compound  system  method  remark  q_IAO(As) in the ground state [e]
Al2O3 on As-terminated In0.5Ga0.5As(001)  As atom (bonded to 1 Ga at 2.45 Å, 1 Al at 2.58 Å and 1 In at 2.67 Å; 1.7 Å from the defect's centre; 0.8 Å into the In0.5Ga0.5As from the interface) at an As dangling bond (backed by one Al, one Ga and one In) with added F (charge -2; 0.1 Å into the In0.5Ga0.5As from the interface) in a stack  HSE06  one small model of the interface; the alloy is an ordered stand-in; the passivant doesn't stay bonded at the defect; the defect has rebonded away from its first site  -0.33